copper(II) selenate (CuSeO₄) (space group P1̄) by r2SCAN+U+rVV10, with HSE06's ε∞ → maximum zone-center phonon frequency with LO-TO splitting 945 cm^-1
GdTaO4 (space group P21/c) by r2SCAN, with HSE06's ε∞ → maximum zone-center phonon frequency with LO-TO splitting 864 cm^-1
Gd2MgHfO6 (space group P21/c) by r2SCAN, with HSE06's ε∞ → maximum zone-center phonon frequency with LO-TO splitting 689 cm^-1